Computed values

1. tetragonal SnCdO$_2$ (No. 99): PBE+D3(BJ) volume 17.0 Å³ per atom
2. IrCoNiPdSi8 (R3m): PET-OMat-S (machine-learned potential) volume 14.4 Å³ per atom
3. orthorhombic Nd$_3$Ni$_2$Al$_2$Ge (No. 63): GGA-PBE volume 21.4 Å³ per atom
4. LiMnAs (P4/nmm): r²SCAN volume 17.4 Å³ per atom